Calculated properties

Compound & System & Method & Remark & ε(+1/0) − E$_{VBM}$, In$_{0.5}$Ga$_{0.5}$As [eV] & ε(+1/-1) − E$_{VBM}$, In$_{0.5}$Ga$_{0.5}$As [eV] \\
\hline
AsGaIn≡As• centre near the interface of Al$_2$O$_3$ on As-terminated In$_{0.5}$Ga$_{0.5}$As(001) & in In$_{0.5}$Ga$_{0.5}$As, 1.3 Å from the lower As-terminated In$_{0.5}$Ga$_{0.5}$As(001)/Al$_2$O$_3$ interface (no. 2) & TASK & one site in one model; one charge is only metastable; the defect moves or rebonds away from this site; the same calculation in HSE06 failed its lab check on Si and SiC & -0.36 & -0.38 \\